1. Ge₂SbInTe₅ [P3m1, No. 156], (0001) biaxial strain, ε = +2.4%: PBEsol mean density of states in a window of roughly ±0.4 eV centred on EF 0.259 states/eV per atom
2. VNbO₄ [I-4m2, No. 119], nonmagnetic calculation: PBE mean density of states in a window of roughly ±0.4 eV centred on EF 0.467 states/eV per atom
3. NbMoS4 [P-3m1], -1.6% biaxial strain in the (0001) plane: PBE+D3(BJ) (remark: doubtful: the average over energy may be far from the value at the Fermi level itself, and can even change the other way) mean density of states in a window of roughly ±0.4 eV centred on EF 0.349 states/eV per atom
4. W₃ZrGeSi₇ [I4mm, No. 107], in the unit cell of W₃MoGeSi₇: LDA mean density of states in a window of roughly ±0.4 eV centred on EF 0.261 states/eV per atom
5. ZrTaSi2 [Pmc21]: PBE mean density of states in a window of roughly ±0.4 eV centred on EF 0.439 states/eV per atom
6. TaNbMoP3 [Amm2]: r²SCAN mean density of states in a window of roughly ±0.4 eV centred on EF 0.345 states/eV per atom
7. TiIrO₄ [Pmmm, No. 47], +2% [010] uniaxial strain: PBE mean density of states in a window of roughly ±0.4 eV centred on EF 0.292 states/eV per atom, E(ε) − E(0) 5.265 meV/atom, uniaxial stress σ (positive in tension) 7.841 GPa
8. Hf₅CuSn₃ [P6₃/mcm, No. 193], (0001) in-plane biaxial strain of +2%, no out-of-plane cell relaxation: r²SCAN mean density of states in a window of roughly ±0.4 eV centred on EF 0.697 states/eV per atom, E(ε) − E(0) 15.62 meV/atom, average in-plane stress (tensile positive) 5.777 GPa
9. Y3Pd4 [R-3], at 4 GPa: LDA mean density of states in a window of roughly ±0.4 eV centred on EF 0.491 states/eV per atom
10. NbWCr₂N₂ [P4/nmm, No. 129], (100) biaxial strain, ε = -0.75%: PBE mean density of states in a window of roughly ±0.4 eV centred on EF 0.441 states/eV per atom, E(ε) − E(0) 1.942 meV/atom, average in-plane stress (tensile positive) -3.912 GPa
11. BaPbRu₂O₆ [I-42m, No. 121]: LAK mean density of states in a window of roughly ±0.4 eV centred on EF 0.280 states/eV per atom, degree of spin polarisation around EF -71.97 %, largest single-site spin moment (m_max) 1.403 Bohr magnetons
12. Mo₃ReS₈ [Pm, No. 6], (001) biaxial strain, ε = -0.8%: PBE+D3(BJ) mean density of states in a window of roughly ±0.4 eV centred on EF 0.235 states/eV per atom, E(ε) − E(0) 1.677 meV/atom, average in-plane stress (tensile positive) -1.878 GPa
13. Hf4CN2 [Cmme], +0.8% biaxial strain in the (001) plane: PBEsol mean density of states in a window of roughly ±0.4 eV centred on EF 0.463 states/eV per atom, E(ε) − E(0) 2.067 meV/atom, average in-plane stress (tensile positive) 3.142 GPa
14. Fe₇Co₆Ni [P2/m, No. 10], (001) in-plane biaxial strain of +1%, no out-of-plane cell relaxation: PBE mean density of states in a window of roughly ±0.4 eV centred on EF 0.803 states/eV per atom, degree of spin polarisation around EF -62.44 %, largest single-site spin moment (m_max) 2.843 Bohr magnetons, E(ε) − E(0) 3.124 meV/atom, average in-plane stress (tensile positive) 4.202 GPa
15. MnZn₆ [Cmmm, No. 65]: MS2 mean density of states in a window of roughly ±0.4 eV centred on EF 0.387 states/eV per atom, degree of spin polarisation around EF -33.04 %, largest single-site spin moment (m_max) 3.191 Bohr magnetons
16. hessite (Ag₂Te), (010) in-plane biaxial strain of +1.6%, no out-of-plane cell relaxation: SCAN (remark: doubtful) mean density of states in a window of roughly ±0.4 eV centred on EF 0.058 states/eV per atom
17. SnMo₃Se₈ [Imm2, No. 44]: PBE+D3(BJ) mean density of states in a window of roughly ±0.4 eV centred on EF 0.262 states/eV per atom
18. Ti₂Pt₃SSe₉ [P3m1, No. 156]: PBE+D3(BJ) (remark: doubtful) mean density of states in a window of roughly ±0.4 eV centred on EF 0.324 states/eV per atom
19. TiMoSSe₃ [P3m1, No. 156], (0001) biaxial strain, ε = -2%: GFN1-xTB (tight binding) (remark: doubtful: it relaxed to a cell whose proportions differ from the given one's by over 8%) mean density of states in a window of roughly ±0.4 eV centred on EF 0.444 states/eV per atom, E(ε) − E(0) 6.389 meV/atom, average in-plane stress (tensile positive) -3.043 GPa
20. TaMo₃S₈ [Imm2, No. 44], (010) in-plane biaxial strain of -2.25%, no out-of-plane cell relaxation: rev-vdW-DF2 mean density of states in a window of roughly ±0.4 eV centred on EF 0.290 states/eV per atom, E(ε) − E(0) 16.77 meV/atom, average in-plane stress (tensile positive) -6.612 GPa
21. Si₆C₅Ge [Pmm2, No. 25]: r²SCAN mean density of states in a window of roughly ±0.4 eV centred on EF 0.072 states/eV per atom
22. Hg₃Cd₃STe₅ [Pmmm, No. 47], at p = 1.5 GPa: r²SCAN mean density of states in a window of roughly ±0.4 eV centred on EF 0.306 states/eV per atom
23. RbAg4In6 [P-6m2], at 8 GPa: SCAN mean density of states in a window of roughly ±0.4 eV centred on EF 0.281 states/eV per atom
24. FeSn₂ [Fmmm, No. 69], +2% [001] uniaxial strain: WC mean density of states in a window of roughly ±0.4 eV centred on EF 0.522 states/eV per atom, largest single-site spin moment (m_max) 1.712 Bohr magnetons; vs experimental value: unstrained FeSn2 (tetragonal, I4/mcm): ordered moment = 1.6 μB (for Fe, neutron diffraction)
25. In₃Ga₂AsN₆ [P3m1, No. 156]: PBE mean density of states in a window of roughly ±0.4 eV centred on EF 0.072 states/eV per atom
26. TiV₃Co₄Si₄ [Pm, No. 6], -0.8% [100] uniaxial strain: LDA mean density of states in a window of roughly ±0.4 eV centred on EF 0.775 states/eV per atom
27. PbSi₂ [Cm, No. 8]: RPBE mean density of states in a window of roughly ±0.4 eV centred on EF 0.228 states/eV per atom
28. V₅B₂Si [I4/mcm, No. 140], +3% strain along [110], no Poisson relaxation: PBEsol mean density of states in a window of roughly ±0.4 eV centred on EF 0.502 states/eV per atom, E(ε) − E(0) 13.56 meV/atom, uniaxial stress σ (positive in tension) 12.93 GPa
29. CuAl₅ [Pmmn, No. 59]: LDA mean density of states in a window of roughly ±0.4 eV centred on EF 0.394 states/eV per atom
30. RuCuAl₄ [P2₁/m, No. 11], +1.5% [001] uniaxial strain: PBEsol mean density of states in a window of roughly ±0.4 eV centred on EF 0.410 states/eV per atom, E(ε) − E(0) 1.569 meV/atom
31. Pu2C3-type Y₂C₃, (001) biaxial strain, ε = +0.75%: LAK mean density of states in a window of roughly ±0.4 eV centred on EF 0.317 states/eV per atom
32. TiVSi₄ [P2₁/m, No. 11]: rSCAN mean density of states in a window of roughly ±0.4 eV centred on EF 0.450 states/eV per atom